First-principles data

tetragonal Rb₂AgBiCl₆ (rubidium silver bismuth chloride) (No. 87), (100) facet, 7.3 Å thick by SG4 → theoretical E_g 3.0 eV
tetragonal Ir₃Rh intermetallic (No. 123), neutral vacancy on the iridium sublattice (VIr) (next to 12 Ir), 32-site supercell, μ_Ir at the Ir-rich limit by GGA-PBEsol → formation energy E_f 1.9 eV
orthorhombic BaSi (barium monosilicide) (No. 62), (010) facet, 10.2 Å thick by vdW-DF-cx (remark: doubtful: it includes the strain energy of another functional's geometry) → surface energy per unit area 0.7 J/m²
orthorhombic Ca₂Zn₃ intermetallic (No. 71), (100) facet, 8.8 Å thick by r²SCAN → surface energy per unit area 0.9 J/m²
magnesium metasilicate perovskite, molybdenum dopant on a magnesium site (MoMg), 1-in-8 replacement by GGA-PBEsol (remark: doubtful: the cell isn't fully relaxed) → theoretical largest eigenvalue gap in the neighborhood of the Fermi level 1.985 eV, theoretical energy gap between occupied and unoccupied states 1.462 eV; vs experimental value: undoped MgSiO3 (enstatite, Pbca): band gap 8.8 eV (300 K, normal-incidence specular reflectance)
BaAu4As2 (C2/m) by PET-OMat-S (machine-learned potential) → enthalpy of formation -0.3 eV atom⁻¹
scandium zirconium nitride Sc₂ZrN₃, (001) thin film, t_film ≈ 10 Å, surface ∥ parent {110}_cubic, outermost Sc → Al by r²SCAN → workfunction 4.5 eV
tetragonal Zr₃GeO₈ (No. 121), iron dopant on a germanium site (FeGe), 1-in-4 replacement by GAM → theoretical energy gap between occupied and unoccupied states 0.770 eV
orthorhombic VFe₂Pd₆ intermetallic (No. 69) by r²SCAN (remark: doubtful) → density of electronic states g(E) within roughly 0.2 eV on either side of the Fermi level 0.678 states/eV per atom, near-E_F spin polarization -53.37 %, maximum site-projected spin moment 3.325 Bohr magnetons
orthorhombic silver tin titanium sulfide Ag₂SnTiS₄ (No. 31), lithium dopant on a tin site (LiSn), 1-in-4 replacement by MACE-MPA-0 (machine-learned potential) → substitution energy -1.6 eV
tetragonal AcLi₂BS₄ (No. 121) by r²SCAN → enthalpy of formation -1.6 eV atom⁻¹
hexagonal calcium silver zinc phosphide Ca₂AgZn₂P₃ (No. 194), neutral phosphorus on the zinc site (PZn), 48 atoms per supercell by GGA-PBEsol (remark: doubtful) → net spin magnetic moment per cell 0.375 Bohr magnetons, maximum site-projected spin moment 0.083 Bohr magnetons